AuPdSn in Pmn2_1, same cell size and shape as AuInSn by r²SCAN+SOC => average DOS within approximately ±0.4 eV of the Fermi level 0.478 states/eV per atom
ordered Sc0.5In0.5N in Pmmn by PBEsol => CBM effective mass 0.82 m0
CaAlF6 in Fm-3m, +1.5% axial strain in the [111] direction by HSE06 => lowest zone-center optical phonon frequency (negative if imaginary) 50.73 cm⁻¹
PtIr2CuAl4 in P4mm by vdW-DF-C09 (remark: doubtful: it includes the strain energy of another functional's geometry) => enthalpy of formation -0.72 eV/atom
Sr6GeO8 in Fm-3m by PBEsol => CBM effective mass 0.38 m0
Ti2CoGa3 in P4/mmm by HSE06 => magnetic moment 0.05 μ_B/atom
ordered In0.25Al0.75P in Pmm2, same cell size and shape as InAl3As4 by r2SCAN => mean nearest-neighbour (NN) spacing 2.473 angstrom, ⟨d⟩ from the P site to its 4 NNs 2.505 angstrom
Nb3Al5 in Cmmm by r2SCAN => B0 144 GPa
CdSnGeZnO4 in Pm by PBEsol => enthalpy of formation -1.20 eV/atom
Ba3La3YO9 in R3 by PBEsol => speed of sound (shear waves, polycrystal) 2.378 km s⁻¹, Debye temperature ΘD from the average sound velocity 300.0 K
NaLuAs2O7 in C2 by PBEsol => Debye temperature ΘD from the average sound velocity 370.5 K
Zr2Ni4ZnAl in P-3m1 by LDA => average DOS within approximately ±0.2 eV of the Fermi level 0.695 states/eV per atom
VCuAl2 in P4/mmm by r²SCAN-L => enthalpy of formation -0.28 eV/atom
Au2MnGeS4 in I-4 by r2SCAN => V/N 21.6 A^3/atom
Hf2ZrLiN in P4/mmm by PET-OMat-S (machine-learned potential) => enthalpy of formation -0.58 eV/atom
Ti2Ag in I4/mmm, -0.5% uniaxial strain along [001] by EAM (force field) => lowest zone-center optical phonon frequency (negative if imaginary) 113.3 cm⁻¹
Cd5In2S8 in I-4m2 by r²SCAN+D3(BJ)-ATM => CBM effective mass 0.18 m0
AlVO4 (aluminum orthovanadate) in F-43m, under 3 GPa by PBEsol => calculated E_gap 3.48 eV
LiNbO3-type magnesium metasilicate by rigid-ion Morse (force field) => lowest zone-center optical phonon frequency (negative if imaginary) 200.6 cm⁻¹
ordered Cs0.25K0.75HO in P1 by SevenNet-0 (machine-learned potential) => enthalpy of formation -1.34 eV/atom
MgAlB4 in P6/mmm by HSE06 => average DOS within approximately ±0.2 eV of the Fermi level 0.080 states/eV per atom
beta-digallium triselenide in Cc, biaxially strained by -0.8% in the (001) plane by PET-OMAD-S+D3(BJ) (machine-learned potential) => strain energy 0.948 meV per atom, mean in-plane stress (negative in compression) -0.831 GPa
ordered Al1.5Ga0.5O3 in Cm by PET-OMAD-S (machine-learned potential) => speed of sound (shear waves, polycrystal) 4.768 km s⁻¹, Debye temperature ΘD from the average sound velocity 739.6 K
Ta2Se in P4/nmm, under biaxial strain of +3% in the (001) plane, other dimensions fixed by HSE06+D3(BJ) (remark: without LO-TO splitting) => ω_max(Γ) 234 cm⁻¹